Simulation summary

formula; space group; case; theory; ¹⁴N isotropic hyperfine coupling constant [MHz]; dipolar hyperfine coupling T of ¹⁴N (A∥ = A_iso + 2T) [MHz]; ¹⁴N nuclear quadrupole coupling constant [MHz]; local spin population from Voronoi analysis [electrons]
wurtzite GaN; P63mc; Mn on Ga's site next to interstitial H, charge 0, spin 5/2, about C3v symmetry, nucleus: N with 1 H at 1.01 Å and 3 Ga at 1.95 Å, 2.92 Å from the atom with the most spin; DD-PBE0 on HSE06 geometries; 2.27; 0.75; 1.68; 0.047
AlN; -; Pt_Al, charge -2, spin 1/2, about C1 symmetry, nucleus: N with 3 Al at 1.81 to 1.85 Å and 1 Pt at 2.17 Å, 2.17 Å from the atom with the most spin; DD-PBE0 on HSE06 geometries; 12.6; 5.11; 2.00; 0.098